First-principles data

formula; case; functional; shortest La-O distance (center to ligand) [Å]; longest La-O distance (center to ligand) [Å]; smallest O-La-O angle [degrees]; largest O-La-O angle [degrees]
gaseous La(OH)(OiPr)2; name: hydroxodiisopropoxolanthanum; ωB97X-D3(BJ); 2.186; 2.195; 112; 117